Computed values

Calculations on a substitutional Pd impurity at the Ni site in intermetallic Ni₃Ga₇ [Im3̄m] (on 1 of 12 sublattice sites) with r2SCAN+rVV10 yield a substitution energy of -0.29 eV. With hybrid DFT (HSE06), we obtain for a substitutional Zn impurity at the Al site (site 2 of 3) in gallium aluminum arsenide GaAl₃As₄ [P3m1] (on 1 of 12 sublattice sites) a substitution energy of 1.52 eV. Calculations on a substitutional Hf impurity at the Ca site (14-fold site) in intermetallic SrCa₈Mg₄ [C2/m] (on 1 of 16 sublattice sites) with DFT (r2SCAN) yield a substitution energy of 2.17 eV. With PET-OMat-S+D3(BJ) (machine-learned potential), we obtain for Bi substituting for Se in 1T-SnSe2 [P-3m1] (1 in 18) (remark: doubtful: it relaxed to a cell whose proportions differ from the given one's by over 8%) a substitution energy of 1.21 eV. With DFT (PBEsol), we obtain for As substituting for Sn in L12 Pd3Sn [Pm-3m] (1 in 8) (remark: doubtful) a substitution energy of 1.23 eV. With hybrid DFT (HSE06), we obtain for a substitutional Sb impurity at the Sn site (4-fold site) in intermetallic MgIr₂Sn₂ [P2/c] (on 1 of 12 sublattice sites) (remark: doubtful: it includes the strain energy of another functional's geometry) a substitution energy of 0.08 eV. With mBEEF, we obtain for a substitutional Bi impurity at the Ni site in delta-Al₃Ni₂ [P3̄m1] (on 1 of 12 sublattice sites) (remark: doubtful: it includes the strain energy of another functional's geometry) a substitution energy of 4.53 eV. With hybrid DFT (HSE06), we obtain for a substitutional Zn impurity at the Si site (6-fold site) in zirconium nickel silicide Zr₂Ni₁₂Si₇ [P3̄] (on 1 of 14 sublattice sites) a substitution energy of 0.69 eV. With SevenNet-0 (machine-learned potential), we obtain for a substitutional N impurity at the O site in La₂Cd₂PSbO₂ [P4mm] (on 1 of 8 sublattice sites) a substitution energy of 3.93 eV. Calculations on a substitutional F impurity at the O site in LaLuCu₂O₂Se₂ [P4mm] (on 1 of 8 sublattice sites) with r2SCAN+D3(BJ)-ATM yield a substitution energy of 1.02 eV. With DFT (PBEsol), we obtain for a substitutional Al impurity at the Mg site (next to 8 Au and 6 Mg) in intermetallic Mg₄YAu₅ [P4/mmm] (on 1 of 16 sublattice sites) a substitution energy of 0.27 eV. With rVV10, we obtain for a substitutional Si impurity at the P site in calcium copper phosphide CaCu₄P₂ [R3̄m] (on 1 of 8 sublattice sites) (remark: doubtful: it includes the strain energy of another functional's geometry) a substitution energy of 0.65 eV. Calculations on Rh substituting for Ta in wolframite-type GaTaO4 [P2/c] (1 in 4) with DFT (PBEsol) yield a substitution energy of 8.78 eV. With SG4, we obtain for a substitutional Al impurity at the Si site in CaPd₂GeSi [I4mm] (on 1 of 5 sublattice sites) a substitution energy of 0.36 eV. With hybrid DFT (HSE06), we obtain for a substitutional Sn impurity at the In site in La₆In₂NO [Fm3̄m] (on 1 of 8 sublattice sites) (remark: doubtful: it includes the strain energy of another functional's geometry) a substitution energy of -0.66 eV. With r2SCAN+rVV10, we obtain for a substitutional Cd impurity at the Zr site in zircon-type ZrSiO₄ (on 1 of 6 sublattice sites) a substitution energy of 12.44 eV.